First-principles data

rutile TiO$_2$ (space group P4$_2$/mnm), pair made of hydrogen at an interstitial site and hydrogen at an interstitial site, charge 0, spin 1, about C1 symmetry, nucleus: Ti with 6 O at 1.98 to 2.04 Å, with the most spin by DD-PBE0 on HSE06 geometries (remark: hardly checked against measurements for such a metal; much of the isotropic part may be the PAW potential's error; the orbital term is left out, and may be large) → ⁴⁷Ti isotropic hyperfine coupling constant 11.5 MHz